Simulation summary

Q: What does PET-OMAD-S (machine-learned potential) give for YIn2AlN4 (I4/mmm) (remark: without LO-TO splitting)?
A: The maximum zone-center phonon frequency (no LO-TO splitting) is 593 cm⁻¹.